1. tetragonal (P42/nmc) Hf0.25Zr0.75O2 with Sr on 3.12% of the cation sites and compensating vacancies on 1.56% of the O sites, stress-free, one quasi-random Zr24Hf7SrO63 cell: r²SCAN+rVV10 effective coordination number (ECN) of Sr 7.3, mean bond length of strontium atoms 2.493 Å, mean bond length of zirconium atoms 2.153 Å